First-principles data

Formula; Case; Theory; Remark; Result
P63/mmc Hf(0001) on P-4m2 HgCdTe2(001) [zincblende (100)]; -; r2SCAN+rVV10 with HSE06 band edges; this method failed a lab check: a barrier's change between two metals on one substrate; "electron barrier -0.38 eV; hole barrier 0.81 eV"
Pr₀.₆Sc₀.₄O₁.₅ on top of 4H-SiC; -; r2SCAN; a learned potential made the glass; "insulator density 5.393 g/cm³; insulator's optical permittivity 4.099"
N_Si substitutional defect at the Si(001)-SiO₂ interface, graded-interface model; 1.69·10¹⁴ at./cm²; HSE06; "another sort of site lies lower; a nearly equal site gives another shift; energies inside the insulator are largely the cost of charging the slab; an idealized interface; this method failed its lab check"; "energy relative to the main interface site (in place of Si, in the interior of Si) 1.17 eV; energy relative to the main interface site (in place of Si, in the second atomic layer of Si) 0.00 eV; energy relative to the main interface site (in place of O, in the interface) -0.62 eV"
Ti₀.₇Nd₀.₃O₁.₈₅ on top of GaN; -; r2SCAN with hybrid band edges; "a learned potential made the glass; 4f levels left out"; hole barrier 0.917 eV